Crystal & Space group & System & Theory & Remark & Magnetic moment [μB per atom] \\
\hline
rhombohedral cobalt monoaluminide & R-3m, #166 & - & LDA & - & 0.61 \\
trigonal Co10 Ir1 Ni1 & P3m1, #156 & - & r2SCAN & - & 1.59 \\
tetragonal Ir1 Mn2 Pd1 & P4/mmm, #123 & - & revPBE & not the ground state & 2.18 \\
kappa-Fe3AlC & - & +1.5% [001] uniaxial strain, lateral dimensions fixed & PBEsol & - & 0.60 \\